Simulation summary

r²SCAN+U gives La$_{7}$Mo$_{7}$O$_{30}$ in R-3, No. 148 a flatness of the equilibrium shape of 1, a share of the equilibrium shape on its main form of face of 77 % and a mean surface energy of the equilibrium shape of 0.59 J/m².
r2SCAN predicts that hexagonal YInO$_{3}$ in P6$_{3}$cm, No. 185 has a flatness of the equilibrium shape of 1 and a mean surface energy of the equilibrium shape of 1.27 J/m².